Calculated properties

formula & system & theory & remark & result \\
\hline
Cl diffusion along the coincidence interface of Cu(111) with Ru(0001) & matched at 13:12 surface cells, rotated by 16.1°, Ru strained by -2.7% and -2.7% & r2SCAN meta-GGA & this method missed its lab check; an idealized interface & activation energy for diffusion along [$\bar{1}$01] (including any defect formation energy) 1.56 eV; activation energy for diffusion along [1$\bar{2}$1] (including any defect formation energy) 1.56 eV; activation energy difference relative to bulk diffusion, along the easiest direction 0.11 eV; minimum Q$_{gb}$ plus segregation energy, relative to lattice diffusion -0.41 eV \\
corundum (Al$_{2}$O$_{3}$) & pair made of a zinc-on-aluminum substitution and an yttrium-on-aluminum substitution, charge +2, spin 3/2, about C1 symmetry, nucleus: O with 2 Al at 1.89 to 1.90 Å, 1 Zn at 2.05 Å and 1 Y at 2.12 Å, 2.61 Å from the atom with the most spin & HSE06 hybrid DFT & the ground state is unsure & smallest-magnitude principal value of the ¹⁷O hyperfine tensor -5.84 MHz; ¹⁷O HFC principal value A$_{ii}$ (second largest in magnitude) -8.74 MHz; ¹⁷O HFC principal value A$_{ii}$ (greatest in magnitude) -40.4 MHz; core contribution to the ¹⁷O Fermi contact term 10.3 MHz \\
wurtzite ZnO & chromium-on-zinc substitution, global-minimum configuration found for each charge state & HSE06 hybrid DFT & not checked against measurements & lowest eigenvalue of the elastic dipole tensor in charge state +2, with the Fermi level at the VBM (positive for lattice expansion) 3.4 eV; intermediate principal value of the elastic dipole tensor (positive = expansive) for charge state +2, Fermi level at the VBM 6.0 eV; largest principal elastic dipole component, q = +2, Fermi level referenced to and set at the VBM (positive sign for lattice dilation) 6.0 eV \\
gas-phase ligand exchange TaH3Cp2 + Al(CH3)3 → TaH2(CH3)Cp2 + AlH(CH3)2 & - & r²SCAN-D4//ωB97X-D3(BJ) & not checked against measurements & H(TS) − H(separated reactants) at 298 K on the singlet (S = 0) surface 105.4 kJ/mol \\